Simulation summary

Q: What does GGA-PBE give for ZnBaOSe (Pm)?
A: The mean nearest-neighbour (NN) separation for zinc is 1.960 Å.

As measured, bulk SiO2 (phase not stated) has a band gap of 9.0 eV (indirect).
Q: What does PBE0@PBE give for a (110) slab of beta-cristobalite silicon dioxide (I-42d) (thickness t = 10.7 Å)?
A: The computed Eg is 6.32 eV.

Task: estimate the r2SCAN+rVV10 result for ordered Ga0.25Al0.75P0.25Sb0.5As0.25 (Pm) (remark: doubtful: it includes the strain energy of another functional's geometry).
Answer: mixing enthalpy with respect to Pm GaAl3PAs3 and Pm GaAl3PSb3 4.975 meV per atom

Q: What does revPBE+D3 give for Hg on the Al site (next to 1 Al and 3 Te) in a sheet of ordered AlTe0.5Se0.5 (substitution level 1/18)?
A: The computed maximum bandgap in the neighbourhood of the Fermi energy is 1.473 eV and the computed gap between the highest occupied and lowest unoccupied levels is 0.000 eV.

Q: What does r2SCAN+rVV10 give for a (11-20) slab of ordered Sn0.25Ge0.75 (R3m) (H-passivated thin film, t = 4.2 Å)?
A: The E_vac − E_VBM is 5.06 eV.

Task: estimate the GGA-PBE result for Zr2CN (P4/mmm).
Answer: density of states N(E) averaged over approximately EF ± 0.2 eV 0.254 states/eV per atom and ⟨vF⟩ 7.911 10⁵ m/s

Q: What does HSE06@PBE give for the (010) surface of Cd2ZnSSe2 (Cm) (6.3 Å film)?
A: The computed minimum direct band gap is 2.527 eV.

Q: What does HSE06@PBE give for LaYO3 (Cm) (under +4.5% of biaxial strain in the (10-10) plane)?
A: The computed maximum bandgap in the neighbourhood of the Fermi energy is 5.795 eV and the computed gap between the highest occupied and lowest unoccupied levels is 5.795 eV.

Task: estimate the r²SCAN result for a (0001) slab of carbon dioxide (CO2) (P3121) (thickness t = 4.6 Å).
Answer: CBM depth below vacuum 3.61 eV

Q: What does GGA-PBE give for a (100) slab of TiHfCSi (Pmn21) (thickness t = 6.1 Å)?
A: The electron work function is 3.15 eV.

Task: estimate the revPBE result for a (11-20) slab of BeGeAs2 (R3m) (thickness t = 5.7 Å).
Answer: electron work function 5.08 eV

Task: estimate the GGA-PBE result for Cd on the In site in ordered In0.5Al0.5N (Pmc21) (at a (001) biaxial strain of +0.8% (ordered structure's axes), site fraction 1/8).
Answer: cell spin magnetic moment 0.959 Bohr magnetons and maximum spin magnetic moment on a single atom 0.182 Bohr magnetons

Task: estimate the GGA-PBE result for a (10-11) slab of NiPd (R-3m) (thickness t = 4.6 Å).
Answer: net magnetic moment μ 0.53 μ_B/atom

Task: estimate the HSE06@PBE result for a two-dimensional structure of ordered W0.5Mo0.5O3 (Pmc21) (1-layer).
Answer: computed minimum direct band gap 3.781 eV

Q: What does GGA-PBE give for a (001) slab of NbTa2C3 (Immm) (thickness t = 14.3 Å)?
A: The electron work function is 4.11 eV.

Task: estimate the PET-OMAD-S (machine-learned potential) result for Mg3NP (Pnma).
Answer: cell volume per atom 14.4 Å³ per atom